- amorphous phase of InGaZnO4 (270 K/ps quench), Ga atom (bonded to 6 O at 1.88 to 2.34 Å), defect-free, quenched sample 4: r²SCAN with semicore states (remark: such values missed their lab check; a learned potential made the glass; the sign means little, as η is near 1) ⁷¹Ga quadrupolar coupling constant C_Q 26.1 MHz